Computed values

Within r2SCAN+rVV10, the P4̄2₁m BaS₃(001)/P4₂/mmc PtS(101) interface is found to have a work of separation of 1.41 J/m², a shortest distance across of 2.28 Å and an interface dipole of -0.215 eV.

the Pm3̄m YZn(100)/Pm3̄m LaMg(100) interface was studied in r2SCAN+rVV10, where its work of separation equals 2.16 J/m², its shortest distance across equals 2.94 Å and its contact potential equals 1.83 eV.

Within r2SCAN+rVV10, I41/a BaMoO4(101) on Pca21 ZrO2(100) is found to have a work of separation of 0.640 J/m², a shortest distance across of 2.20 Å and an interface dipole of -2.08 eV.

Within r2SCAN+rVV10, the Fm3̄m Mg₂Sn(110)/F4̄3m BP(110) interface is found to have a work of separation of 1.31 J/m², a shortest distance across of 2.41 Å and an interface dipole of -1.06 eV.

Within DFT (r2SCAN), zinc-blende indium arsenide is found to have a density of 5.53 g/cm³, an energy above competing phases of -309 meV/atom and a cohesive energy of 3.02 eV/atom. In experiments on it, the density is 5.66 g/cm³ (sphalerite) and the cohesive energy is 2.82 eV per atom (enthalpy of atomisation).

Within r2SCAN+rVV10, Fm-3m Au(111) on P63/mmc WSe2(0001) is found to have a shortest distance across of 2.96 Å and an interface dipole of 0.870 eV.

the 2D heterostructure CdPSe₃/GaS was studied in HSE06 with r2SCAN's spin-orbit shift, where its computed lower sheet's gap equals 3.30 eV and its computed upper sheet's gap equals 2.37 eV.

the Fm3̄m Xe(110)/Fddd RuAl₂(111) interface was studied in r2SCAN+rVV10, where its work of separation equals 0.108 J/m², its shortest distance across equals 4.10 Å and its interface dipole equals -0.147 eV.

the P6₃mc CdS(0001)A/R3̄c Al₂O₃(0001) interface was studied in r2SCAN+rVV10, where its work of separation equals 1.08 J/m², its shortest distance across equals 2.33 Å and its interface dipole equals -0.223 eV.

the P3̄m1 Ta₂C(0001)/P6̄m2 InSe(0001) interface was studied in r2SCAN+rVV10, where its shortest distance across equals 2.53 Å and its interface dipole equals -0.0371 eV.

Within r2SCAN+rVV10, the Fm3̄m Ag(111)/Pbcn V₂C(110) interface, coincidence cell 2 is found to have a work of separation of 2.94 J/m², a shortest distance across of 2.53 Å and a contact potential of 0.709 eV.

P4₂/mnm TiO₂(110) deposited on I4̄2d CdGeAs₂(101) was studied in r2SCAN+rVV10 with HSE06 band edges, where its valence offset (film less substrate) equals -2.80 eV and its conduction offset (film less substrate) equals 0.116 eV.

Fm3̄m Co(111)/Fm3̄m Rb₂SnCl₆(111) was studied in r2SCAN+rVV10 with HSE06 band edges (remark: this method failed a lab check: a barrier's change between two metals on one substrate), where its electron barrier equals 0.318 eV and its hole barrier equals 3.46 eV.

the P4₂/n Ag₄SiO₄(101)/R3̄m Sb₂Te₃(0001) interface was studied in r2SCAN+rVV10, where its work of separation equals 0.765 J/m², its shortest distance across equals 2.68 Å and its interface dipole equals 0.446 eV.

P2₁/c Bi₂O₃(111̄) deposited on P6₃/mmc GaSe(0001) was studied in r2SCAN+rVV10 with HSE06 band edges, where its valence offset (film less substrate) equals -0.359 eV and its conduction offset (film less substrate) equals 0.907 eV.

Within DFT (r2SCAN), hexagonal La₁₀Si₈O₃ (P6/mmm) is found to have a net moment of 0.0 μB/atom.

Within r2SCAN+rVV10 with HSE06 band edges, I4̄2d CuAlSe₂(110) deposited on Fm3̄m CeO₂(110) is found to have a valence offset (film less substrate) of 2.07 eV and a conduction offset (film less substrate) of 0.899 eV.

the Ge/Zn₀.₄₃₇₅Cd₀.₁₈₇₅Mg₀.₃₇₅S interface grown on Ge(110) was studied in HSE06+SOC (remark: this method failed a lab check: barrier for electrons), where its electron barrier from the first layer into the second equals -0.0245 eV.

Within r2SCAN+rVV10 with HSE06 band edges, I-42d CuPN2(101) on P42/mnm MgF2(100) is found to have a valence offset (film less substrate) of 4.67 eV and a conduction offset (film less substrate) of -1.67 eV.

Within DFT (r2SCAN), Mo₃Pt on an amorphous SiO₂ substrate (remark: a learned potential made the glass) is found to have an effective work function of 4.29 eV, a work function of the parted electrode of 4.25 eV and a unrelaxed work of separation of 1.33 J/m².

Pm-3m LaZn(100) on P63/mmc Ru(10-10), fit 3 was studied in r2SCAN+rVV10, where its work of separation equals 4.00 J/m², its shortest distance across equals 2.45 Å and its contact potential equals -0.738 eV.

Within DFT (r2SCAN), AlZr on an amorphous HfO₂ substrate (remark: a learned potential made the glass; this method failed a lab check: effective work function on HfO₂) is found to have an effective work function of 3.46 eV.

the 2D heterostructure HfS₂/ZnPS₃ was studied in r2SCAN+rVV10 with HSE06 band edges (remark: this method failed a lab check: barrier for holes), where its hole barrier from the lower sheet into the upper equals 0.121 eV.

the 2D heterostructure Bi₂Te₃/ZrSe₃ was studied in HSE06 with r2SCAN's spin-orbit shift, where its computed lower sheet's gap equals 1.22 eV.